First-principles data

crystal & system & method & remark & result \\
\hline
Ir(EtCp)(chd) adsorbed on Ir(111) precovered with 5.0 O per nm² & 1.61 nm² cell, chd: 1,3-cyclohexadiene & rev-vdW-DF2 & an adsorbed state may be short-lived & minimum bond length from adsorbed-species carbon to surface iridium 2.33 Å; d$_{max}$(C-C) within the adsorbate 1.54 Å; longest intra-adsorbate Ir-C bond length 2.41 Å \\
Al/Ir-terminated IrAl(110) with adsorbed CHCNCH & - & rev-vdW-DF2 & - & minimum bond length from adsorbed-species carbon to surface iridium 2.09 Å; minimum bond length from adsorbed-species carbon to surface aluminum 2.17 Å; C–H bond distance in the adsorbate 1.10 Å; d(C–C) in the adsorbate 1.42 Å; longest intra-adsorbate C-N bond length 1.40 Å \\